CdTe (cadmium telluride), lead substituting for cadmium, charge 0, atom: Cd with 4 Te at 2.83 to 2.84 Å, 4.7 Å from the defect by HSE06 ΔSCF on r2SCAN geometries (remark: such values missed their lab check, which had only other elements) => Cd 3d core-level binding energy shift from the defect-free crystal 0.00 eV